TaZrAs (I4/mmm) / DFT-r2SCAN / atomic volume 18.4 Å3/atom
GaRhRu2Sc4 (R-3m) / DFT-r2SCAN / L* value 72 / CIELAB a* 4 / b* 6 / chroma C* 8
Ag3SbTe3 (R-3) / r2SCAN+rVV10 / energy separation between the two highest valence bands 0.21 eV
PtTi3N (Cmcm) / DFT-r2SCAN / worst-axis resistivity scaling figure of merit ρ0 × λ 23.8 ×10⁻¹⁶ Ω m²